{"compound": "MgZn6O7", "space_group": "R3m", "system": "+1% biaxial strain in the (0001) plane", "method": "DFT-PBEsol", "computed minimum direct energy gap [eV]": 0.772}